Calculated properties

Task: estimate the r2SCAN+rVV10 with HSE06 band edges result for platinum in an interstitial position (Pt_i) in rhombohedral antimony telluride (dopant-favourable growth limit, μ_Pt − μ_Pt(elemental) = -1.14 eV) (remark: an unsure finite-size correction; a lower state may be missing; the defect may not keep this charge in a larger cell; not checked against measurements).
Answer: formation energy E_f of the defect with charge +4 for a Fermi level at the top of the valence band 2.69 eV, formation energy E_f of the defect with charge +3 for a Fermi level at the top of the valence band 2.43 eV and formation energy E_f of the defect with charge +1 for a Fermi level at the top of the valence band 2.03 eV

Q: What does r2SCAN with HSE06 band edges give for nitrogen substituting for phosphorus (N_P) in Al1 In1 P2 (P-4m2) (under the most favourable growth conditions for the dopant, Δμ_N = -2.52 eV and Δμ_P = -0.76 eV relative to the elemental phases) (remark: not checked against measurements)?
A: The formation energy E_f of the defect with charge 0 for a Fermi level at the top of the valence band is 2.42 eV, the formation energy E_f of the defect with charge -2 for a Fermi level at the top of the valence band is 6.94 eV and the midgap formation energy is 2.42 eV.

Q: What does r2SCAN with HSE06 band edges give for rhodium substituting for zinc (Rh_Zn) in Mg1 O2 Zn1 (Pmc21) (ordered alloy, under the most favorable growth conditions for the defect, Δμ_Rh = 0 eV and Δμ_Zn = -1.69 eV relative to the elemental phases) (remark: the host itself is unstable; the chemical potentials are unsure; an unsure finite-size correction; not checked against measurements)?
A: The formation energy E_f of the defect with charge +3 for a Fermi level at the top of the valence band is -1.22 eV and the formation energy E_f of the defect with charge +2 for a Fermi level at the top of the valence band is -1.07 eV.

Q: What does HSE06 give for rhenium substituting for zirconium (Re_Zr) in HZO (Cmmm) (Δμi = 0 for all elements, relative to the elemental phases) (remark: a hybrid suits this metal reservoir poorly; not checked against measurements)?
A: The formation energy E_f of the defect with charge -1 for a Fermi level at the top of the valence band is 11.22 eV and the formation energy E_f of the defect with charge -2 for a Fermi level at the top of the valence band is 16.15 eV.

Task: estimate the r2SCAN with HSE06 band edges result for interstitial Ag in ZrSiO4 (I41/amd) (in the growth that favours it most, with chemical potentials relative to the elements of 0 eV for Ag) (remark: a lower state may be missing; not checked against measurements).
Answer: formation energy E_f of the defect with charge +2 for a Fermi level at the top of the valence band 0.21 eV, formation energy E_f of the defect with charge +1 for a Fermi level at the top of the valence band 1.67 eV, formation energy E_f of the defect with charge 0 for a Fermi level at the top of the valence band 6.94 eV, formation energy E_f of the defect with charge -1 for a Fermi level at the top of the valence band 12.11 eV and midgap formation energy 4.90 eV

Q: What does r2SCAN+rVV10 with HSE06 band edges + a hydrogenic model with r2SCAN's band mass give for erbium substituting for zinc (Er_Zn) in Mg1 Se2 Zn1 (P-4m2) (ordered alloy, Δμ_Er = 0 eV and Δμ_Zn = 0 eV relative to the elemental phases) (remark: the guest's 4f shell is frozen; not checked against measurements)?
A: The formation energy E_f of the defect with charge 0 for a Fermi level at the top of the valence band is -0.71 eV.

Task: estimate the r2SCAN+rVV10 with HSE06 band edges result for gallium substituting for antimony (Ga_Sb) in Bi1 Sb1 Te3 (P2/m) (ordered alloy, under the most favorable growth conditions for the defect, Δμ_Ga = -0.88 eV and Δμ_Sb = -0.26 eV relative to the elemental phases) (remark: an unsure finite-size correction; not checked against measurements).
Answer: formation energy E_f of the defect with charge 0 for a Fermi level at the top of the valence band 0.60 eV and midgap formation energy 0.60 eV

Task: estimate the r2SCAN with HSE06 band edges result for Sr on Te's site in alpha-TeO2 (P41212) (in the growth that favours it most, with chemical potentials relative to the elements of -6.32 eV for Sr and -0.61 eV for Te) (remark: not converged with the cell's size; not checked against measurements).
Answer: formation energy E_f of the defect with charge 0 for a Fermi level at the top of the valence band 2.71 eV, formation energy E_f of the defect with charge -2 for a Fermi level at the top of the valence band 5.32 eV and midgap formation energy 1.15 eV

Q: What does r2SCAN with HSE06 band edges + a polaron self-interaction correction give for erbium substituting for silicon (Er_Si) in silicon carbodiimide nitride (Aea2) (μ_Er − μ_Er(elemental) = -5.01 eV, μ_Si − μ_Si(elemental) = -2.98 eV) (remark: the host itself is unstable; the chemical potentials are unsure; not converged with the cell's size; the guest's 4f shell is frozen; not checked against measurements)?
A: The formation energy E_f of the defect with charge 0 for a Fermi level at the top of the valence band is 3.58 eV.

Task: estimate the HSE06 result for vanadium substituting for lead in PZT 50/50 (R3m) (site 3a, first shell 9 × O at 2.77 Å on average, μi = μi(elemental)) (remark: a hybrid suits this metal reservoir poorly; not checked against measurements).
Answer: formation energy E_f of the defect with charge -3 for a Fermi level at the top of the valence band 8.29 eV

Q: What does r2SCAN+rVV10 with HSE06 band edges give for beryllium substituting for magnesium (Be_Mg) in Cd1 Mg3 Te4 (P-43m) (ordered alloy, under the most favorable growth conditions for the defect, Δμ_Be = 0 eV and Δμ_Mg = -1.14 eV relative to the elemental phases) (remark: not checked against measurements)?
A: The formation energy E_f of the defect with charge +2 for a Fermi level at the top of the valence band is 0.58 eV, the formation energy E_f of the defect with charge 0 for a Fermi level at the top of the valence band is 0.33 eV and the midgap formation energy is 0.33 eV.

Q: What does r2SCAN+rVV10 with HSE06 band edges give for hydrogen substituting for antimony (H_Sb) in Al2 As1 Sb1 (P-4m2) (ordered alloy, under the most favorable growth conditions for the defect, Δμ_H = -0.71 eV and Δμ_Sb = -0.48 eV relative to the elemental phases) (remark: not checked against measurements)?
A: The formation energy E_f of the defect with charge +2 for a Fermi level at the top of the valence band is 2.03 eV, the formation energy E_f of the defect with charge +1 for a Fermi level at the top of the valence band is 2.40 eV, the formation energy E_f of the defect with charge 0 for a Fermi level at the top of the valence band is 2.49 eV, the formation energy E_f of the defect with charge -1 for a Fermi level at the top of the valence band is 3.99 eV, the formation energy E_f of the defect with charge -2 for a Fermi level at the top of the valence band is 5.39 eV and the midgap formation energy is 2.49 eV.

Task: estimate the r2SCAN+rVV10 with HSE06 band edges result for nitrogen substituting for tellurium (N_Te) in Bi3 Sb1 Te6 (R-3m) (ordered alloy, 6c site, CN = 3 (Bi), mean bond 3.07 Å, N at -1.03 eV and Te at -0.22 eV relative to their elemental phases, under the growth that favours the defect most) (remark: a lower state may be missing; not checked against measurements).
Answer: formation energy E_f of the defect with charge -1 for a Fermi level at the top of the valence band 3.69 eV and midgap formation energy 3.34 eV

Task: estimate the r2SCAN with HSE06 band edges result for Ca on Zn's site in Zn4SeS3 (P-43m) (an ordered alloy, in the growth that favours it most, with chemical potentials relative to the elements of -4.63 eV for Ca and -1.7 eV for Zn) (remark: not checked against measurements).
Answer: formation energy E_f of the defect with charge +2 for a Fermi level at the top of the valence band 2.10 eV, formation energy E_f of the defect with charge 0 for a Fermi level at the top of the valence band 1.31 eV, formation energy E_f of the defect with charge -1 for a Fermi level at the top of the valence band 5.19 eV, formation energy E_f of the defect with charge -2 for a Fermi level at the top of the valence band 8.38 eV and midgap formation energy 1.31 eV

Task: estimate the r2SCAN with HSE06 band edges result for lanthanum substituting for tin (La_Sn) in zinc orthostannate (P4122) (under the most favourable growth conditions for the dopant, Δμ_La = -8.19 eV and Δμ_Sn = -3.41 eV relative to the elemental phases) (remark: not checked against measurements).
Answer: formation energy E_f of the defect with charge -1 for a Fermi level at the top of the valence band 5.10 eV and midgap formation energy 3.46 eV

Task: estimate the r2SCAN with HSE06 band edges result for iron substituting for yttrium (Fe_Y) in bixbyite yttrium oxide (at the 8a Wyckoff position, CN = 6 (O), d_avg = 2.28 Å, growth conditions most favourable for incorporation, Δμ(Fe) = -2.75 eV, Δμ(Y) = -8.04 eV, zero = pure element) (remark: not checked against measurements).
Answer: formation energy E_f of the defect with charge +2 for a Fermi level at the top of the valence band -1.38 eV, formation energy E_f of the defect with charge +1 for a Fermi level at the top of the valence band -0.23 eV, formation energy E_f of the defect with charge 0 for a Fermi level at the top of the valence band 1.23 eV, formation energy E_f of the defect with charge -1 for a Fermi level at the top of the valence band 4.87 eV, formation energy E_f of the defect with charge -2 for a Fermi level at the top of the valence band 10.15 eV and formation energy E_f of the defect with charge -3 for a Fermi level at the top of the valence band 16.10 eV

Task: estimate the r2SCAN+rVV10 with HSE06 band edges result for bromine substituting for antimony (Br_Sb) in zincblende aluminum antimonide (under the most favourable growth conditions for the dopant, Δμ_Br = -1.66 eV and Δμ_Sb = -0.48 eV relative to the elemental phases) (remark: not checked against measurements).
Answer: formation energy E_f of the defect with charge +2 for a Fermi level at the top of the valence band 0.84 eV, formation energy E_f of the defect with charge +1 for a Fermi level at the top of the valence band 1.84 eV, formation energy E_f of the defect with charge 0 for a Fermi level at the top of the valence band 2.69 eV and midgap formation energy 2.60 eV

Task: estimate the r2SCAN with HSE06 band edges result for strontium substituting for aluminum (Sr_Al) in Al3 N4 Y1 (Cm) (ordered alloy, substitution at a 2a site surrounded by 4 nitrogen atoms on average 1.96 Å away, grown to best favour this substitution, with strontium and aluminum chemical potentials of -0.75 and -2.23 eV referenced to the pure elements) (remark: a lower state may be missing; the host itself is unstable; the chemical potentials are unsure; not converged with the cell's size; not checked against measurements).
Answer: formation energy E_f of the defect with charge -1 for a Fermi level at the top of the valence band 2.51 eV and midgap formation energy 0.66 eV

Q: What does r2SCAN+rVV10 with HSE06 band edges give for cobalt in an interstitial position (Co_i) in Al1 Ga1 Sb2 (P-4m2) (ordered phase of the alloy, optimal growth conditions for incorporation, Co chemical potential -0.6 eV relative to its elemental reference) (remark: a lower state may be missing; not checked against measurements)?
A: The formation energy E_f of the defect with charge +1 for a Fermi level at the top of the valence band is 1.70 eV, the formation energy E_f of the defect with charge 0 for a Fermi level at the top of the valence band is 2.68 eV, the formation energy E_f of the defect with charge -1 for a Fermi level at the top of the valence band is 4.08 eV, the formation energy E_f of the defect with charge -2 for a Fermi level at the top of the valence band is 5.38 eV and the midgap formation energy is 2.24 eV.

Task: estimate the r2SCAN+rVV10 with HSE06 band edges + a hydrogenic model with r2SCAN's band mass result for K on Ge's site in Ge4Se3S (P-1) (an ordered alloy, on the 2i site with 1 S + 2 Se neighbours at a mean 2.53 Å, with chemical potentials relative to the elements of 0 eV for K and 0 eV for Ge) (remark: not checked against measurements).
Answer: formation energy E_f of the defect with charge 0 for a Fermi level at the top of the valence band -1.33 eV

Q: What does HSE06 give for Y on Hf's site in HfO2 (P42/nmc) (with the pure elements as reservoirs) (remark: a hybrid suits this metal reservoir poorly; not checked against measurements)?
A: The formation energy E_f of the defect with charge +1 for a Fermi level at the top of the valence band is 0.58 eV.

Task: estimate the r2SCAN with HSE06 band edges + a polaron self-interaction correction result for hafnium substituting for aluminum (Hf_Al) in Al8 As7 Sb1 (F-43m) (ordered alloy, 16e, As×4 at 2.48 Å on average, optimal growth conditions for the defect, Δμ_Hf = -1.23 eV, Δμ_Al = -0.18 eV (elemental reference)) (remark: not checked against measurements).
Answer: formation energy E_f of the defect with charge 0 for a Fermi level at the top of the valence band 2.24 eV

Q: What does r2SCAN with HSE06 band edges give for copper substituting for niobium (Cu_Nb) in B-niobium pentoxide (under the most favourable growth conditions for the dopant, Δμ_Cu = -0.47 eV and Δμ_Nb = -7.36 eV relative to the elemental phases) (remark: not checked against measurements)?
A: The formation energy E_f of the defect with charge -3 for a Fermi level at the top of the valence band is 9.50 eV, the formation energy E_f of the defect with charge -4 for a Fermi level at the top of the valence band is 13.05 eV and the midgap formation energy is 3.19 eV.

Task: estimate the r2SCAN with HSE06 band edges result for Bi on Al's site in Ga7AlAs8 (F-43m) (an ordered alloy, in the growth that favours it most, with chemical potentials relative to the elements of 0 eV for Bi and -1.2 eV for Al) (remark: not checked against measurements).
Answer: formation energy E_f of the defect with charge +2 for a Fermi level at the top of the valence band 0.68 eV, formation energy E_f of the defect with charge +1 for a Fermi level at the top of the valence band 0.98 eV, formation energy E_f of the defect with charge 0 for a Fermi level at the top of the valence band 1.85 eV and midgap formation energy 1.72 eV